Calculated properties

At the r²SCAN level, Ga at the (10$\bar{1}$2)[1$\bar{2}$10] symmetric tilt grain boundary of hcp Ru (one solute atom per 0.69 nm²) (remark: not checked against measurements) shows a surface segregation energy from a substitutional site in bulk Ru, solute at its most stable site on either fracture surface (negative if bound) of -1.80 eV.